crystal & symmetry & theory & result & measured \\
\hline
TiCoNiAl & P42/mmc & PBEsol & density 6.562 g/cm^3; mean nearest-neighbour distance 2.511 Å & - \\
ZrRhAgSn & F-43m & r2SCAN & density 9.637 g/cm^3; mean nearest-neighbour distance 2.866 Å; a 6.619 Å; avg. NN distance at the Zr site (8 neighbors) 2.866 Å & - \\
TiMn2Te6 & P-3m1 & rev-vdW-DF2 & density 6.688 g/cm^3; mean nearest-neighbour distance 2.695 Å; a 3.775 Å; cell length c 18.58 Å; avg. NN distance at the Te site (3 neighbors) 2.695 Å & - \\
CeIrAl4Ga2 & P4/mmm & PBEsol & density 6.673 g/cm^3; mean nearest-neighbour distance 2.558 Å; a 4.201 Å; cell length c 8.174 Å; average distance from the Ga site to its first coordination shell 2.358 Å & - \\
Cu3As & Pm-3m & HSE06 & density 4.550 g/cm^3; mean nearest-neighbour distance 2.297 Å; a 4.593 Å; avg. NN distance at the As site (6 neighbors) 2.297 Å & Cu3As (hexagonal): density = 7.85 g/cm³ \\
In4B2N4AsP & Cm & r2SCAN & density 6.112 g/cm^3; mean nearest-neighbour distance 1.857 Å; a 6.242 Å; b-axis lattice constant 9.710 Å; cell length c 6.240 Å; lattice angle β of the conventional cell 112.5 deg & - \\
YGa12 & Fm-3m & r2SCAN & density 5.290 g/cm^3; mean nearest-neighbour distance 2.478 Å; a 10.51 Å; avg. NN distance at the Ga site (5 neighbors) 2.502 Å & - \\
SnTiS2Se2 & P-1 & r²SCAN+D3(BJ) & density 4.647 g/cm^3; mean nearest-neighbour distance 2.534 Å; a 3.603 Å; b-axis lattice constant 6.402 Å; cell length c 7.033 Å; avg. NN distance at the Ti site (6 neighbors) 2.508 Å & - \\